First-principles data

| Compound | System | Functional | Remark | Quadrupole coupling C_Q of ¹⁷O [MHz] |
|---|---|---|---|---|
| amorphous InGaZnO4 with a low mass density of 5.53 g cm⁻³ | O atom (bonded to 2 In and 2 Ga; 3.20 Å from the defect) at interstitial H (charge -1; as H on metal; nearest metals Zn at 1.7 Å, Ga at 1.8 Å, Zn at 2.2 Å, Ga at 2.9 Å and Ga at 3.1 Å) | LAK on r2SCAN geometries | such values missed their lab check; a learned potential made the glass; usually not the lowest form at this charge | 2.71 |